Compound	Space group	Method	Incompressibility [GPa]
B₆P₃AsSb₂	P3m1, No. 156	PBEsol	136